HSE run on C6Si4TaTi in P3m1, gallium substituting for silicon (site 1 of 4), 1/16 substitution finished: D(E) averaged from about 0.4 eV below to about 0.4 eV above E_F = 0.126 states/eV per atom
r2SCAN+SOC run on Ga2HfTi2 in P4/mbm, mercury substituting for gallium, 25% Hg substitution finished: D(E) averaged from about 0.4 eV below to about 0.4 eV above E_F = 0.974 states/eV per atom